Formula	System	Theory	Remark	Result
gaseous LaCl2(OiPr)⁻	doublet, anion of: dichloro(isopropoxo)lanthanum	ωB97X-D3(BJ)	-	Hirshfeld charge on the La atom 0.25 e; Hirshfeld charge on each Cl atom -0.43 e; Hirshfeld charge on the isopropoxo ligand -0.39 e; Hirshfeld spin population on the La atom 0.95; Hirshfeld spin population on each Cl atom 0.01; Hirshfeld spin population on the isopropoxo ligand 0.02
gaseous LaCp3⁺	doublet, cation of: tris(cyclopentadienyl)lanthanum	ωB97X-D3(BJ)	-	Hirshfeld charge on the La atom 0.65 e; least positive Hirshfeld charge on one cyclopentadienyl ligand -0.01 e; most positive Hirshfeld charge on one cyclopentadienyl ligand 0.37 e; Hirshfeld spin population on the La atom 0.00; lowest Hirshfeld spin population on one cyclopentadienyl ligand 0.11; highest Hirshfeld spin population on one cyclopentadienyl ligand 0.77
gaseous La(SH)⁻	doublet, anion of: (sulfanyl)lanthanum	ωB97X-D3(BJ)	-	Hirshfeld charge on the La atom -0.57 e; Hirshfeld charge on the sulfanyl ligand -0.42 e; Hirshfeld spin population on the La atom 0.97; Hirshfeld spin population on the sulfanyl ligand 0.03
gaseous LaCp	name: (cyclopentadienyl)lanthanum	ωB97X-D3(BJ)	a ground state's spin is unsure	Hirshfeld charge on the La atom 0.25 e; Hirshfeld charge on the cyclopentadienyl ligand -0.25 e
gaseous LaOF⁻	doublet, anion of: fluorooxolanthanum	ωB97X-D3(BJ)	the ion may have a lower form	Hirshfeld charge on the La atom 0.15 e; Hirshfeld charge on the O atom -0.69 e; Hirshfeld charge on the F atom -0.46 e; Hirshfeld spin population on the La atom 1.00; Hirshfeld spin population on the O atom 0.00; Hirshfeld spin population on the F atom 0.00
gaseous La(NH2)3⁻	doublet, anion of: triamidolanthanum	ωB97X-D3(BJ)	-	Hirshfeld charge on the La atom 0.16 e; Hirshfeld charge on each amido ligand -0.39 e; Hirshfeld spin population on the La atom 0.94; Hirshfeld spin population on each amido ligand 0.02
gaseous LaCl2⁺	singlet, cation of: lanthanum dichloride	ωB97X-D3(BJ)	-	Hirshfeld charge on the La atom 1.38 e; Hirshfeld charge on each Cl atom -0.19 e
gaseous LaCp2⁻	singlet, anion of: bis(cyclopentadienyl)lanthanum	ωB97X-D3(BJ)	a ground state's spin is unsure	Hirshfeld charge on the La atom -0.07 e; Hirshfeld charge on each cyclopentadienyl ligand -0.46 e
gaseous LaF3	name: lanthanum trifluoride	ωB97X-D3(BJ)	-	Hirshfeld charge on the La atom 1.21 e; Hirshfeld charge on each F atom -0.40 e
gaseous La(OMe)3⁺	doublet, cation of: trimethoxolanthanum	ωB97X-D3(BJ)	-	Hirshfeld charge on the La atom 1.20 e; least positive Hirshfeld charge on one methoxo ligand -0.24 e; most positive Hirshfeld charge on one methoxo ligand 0.28 e; Hirshfeld spin population on the La atom 0.01; lowest Hirshfeld spin population on one methoxo ligand 0.01; highest Hirshfeld spin population on one methoxo ligand 0.97
gaseous LaHCl2⁺	doublet, cation of: dichlorohydridolanthanum	ωB97X-D3(BJ)	-	Hirshfeld charge on the La atom 1.25 e; Hirshfeld charge on the H atom 0.15 e; Hirshfeld charge on each Cl atom -0.20 e; Hirshfeld spin population on the La atom 0.16; Hirshfeld spin population on the H atom 0.84; Hirshfeld spin population on each Cl atom 0.00
gaseous LaCl3(NHMe2)	name: trichloro(dimethylamine)lanthanum	ωB97X-D3(BJ)	-	Hirshfeld charge on the La atom 0.75 e; Hirshfeld charge on each Cl atom -0.35 e; Hirshfeld charge on the dimethylamine ligand 0.31 e